{"compound": "Sc4Y2AlGaN8", "space_group": "Fmmm", "method": "PET-OMAD-S (machine-learned potential)", "bulk elastic modulus [GPa]": 192}
{"compound": "PtPdSi2", "space_group": "Pmc2_1", "method": "PBEsol", "bulk elastic modulus [GPa]": 183}
{"compound": "ScTaO4", "space_group": "Pc", "method": "SevenNet-l3i5 (machine-learned potential)", "bulk elastic modulus [GPa]": 118}
{"compound": "AlIn2GaN4", "space_group": "Pm", "method": "GFN1-xTB (tight binding)", "bulk elastic modulus [GPa]": 85}
{"compound": "Fe2Co3PtNi2", "space_group": "Fmm2", "method": "EAM (force field)", "bulk elastic modulus [GPa]": 188}
{"compound": "Mo3Ru3Co", "space_group": "R3m", "method": "PET-OMat-S (machine-learned potential)", "bulk elastic modulus [GPa]": 246}
{"compound": "K2Li8TaNbO10", "space_group": "P1", "method": "SevenNet-0 (machine-learned potential)", "bulk elastic modulus [GPa]": 64}
{"compound": "In6Ga2BAl3Sb12", "space_group": "P1", "method": "MACE-MPA-0 (machine-learned potential)", "bulk elastic modulus [GPa]": 46}
{"compound": "WMo6C7", "space_group": "P-6m2", "method": "PET-MAD-S 1.6 (machine-learned potential)", "bulk elastic modulus [GPa]": 291}
{"compound": "Si3As4", "space_group": "P-43m", "method": "PET-OMAD-S (machine-learned potential)", "bulk elastic modulus [GPa]": 61}
{"compound": "Mo6C5", "space_group": "C2/m", "method": "PBEsol", "bulk elastic modulus [GPa]": 221}
{"compound": "Na3LiH4", "space_group": "Pm-3m", "method": "r2SCAN", "bulk elastic modulus [GPa]": 26}
{"compound": "K4IBr2Cl", "space_group": "I4/mmm", "method": "r2SCAN", "bulk elastic modulus [GPa]": 18}
{"compound": "MoW2Sn6", "space_group": "C222", "method": "LDA", "bulk elastic modulus [GPa]": 152}
{"compound": "Cu2ZnSnSTeSe2", "space_group": "P1", "method": "PET-OMat-S (machine-learned potential)", "bulk elastic modulus [GPa]": 55}
{"compound": "GeSi4C", "space_group": "Cm", "method": "PET-MAD-S 1.6 (machine-learned potential)", "bulk elastic modulus [GPa]": 109}
{"compound": "Rh2CoNiTi4", "space_group": "P4/mmm", "method": "PET-OMat-S (machine-learned potential)", "bulk elastic modulus [GPa]": 168}
{"compound": "Cu2PBr", "space_group": "R3m", "method": "PET-MAD-S 1.6 (machine-learned potential)", "bulk elastic modulus [GPa]": 59}
{"compound": "NbW3C4", "space_group": "Pm-3m", "method": "LDA", "bulk elastic modulus [GPa]": 388}
{"compound": "InGaAlP3", "space_group": "Imm2", "method": "SevenNet-l3i5 (machine-learned potential)", "bulk elastic modulus [GPa]": 67}
{"compound": "Ti3Mo4", "space_group": "C2/m", "method": "PET-OMat-S (machine-learned potential)", "bulk elastic modulus [GPa]": 178}
{"compound": "MgZn3Sn2O8", "space_group": "R-3m", "method": "r²SCAN+D3(BJ)-ATM", "bulk elastic modulus [GPa]": 173}
{"compound": "RuGe", "space_group": "Pm-3m", "method": "AM05", "bulk elastic modulus [GPa]": 245}
{"compound": "Sc4Au4Sn3Ge", "space_group": "P-43m", "method": "r2SCAN", "bulk elastic modulus [GPa]": 102}